Ga$_3$BP$_4$ in Pmm2 | r²SCAN | B$_0$ 100 GPa
La$_6$Ga$_2$BC in Cm | SevenNet-0 (machine-learned potential) | B$_0$ 36 GPa
ZnInGeAs3 in Cm | GGA-PBEsol | B$_0$ 63 GPa
Nb2AsP in Cm | PET-MAD-S 1.6 (machine-learned potential) | B$_0$ 163 GPa
ZnSnPSb in Cc | GGA-PBEsol | B$_0$ 58 GPa
Pd$_6$ZnIn$_5$ in C2/m | GGA-PBEsol (remark: doubtful: it relaxed to a cell whose proportions differ from the given one's by over 8%) | B$_0$ 142 GPa
CaMg$_2$Ir in Cmcm | MACE-MPA-0 (machine-learned potential) | B$_0$ 50 GPa
TiNb5 in Cmmm | GGA-PBEsol | B$_0$ 168 GPa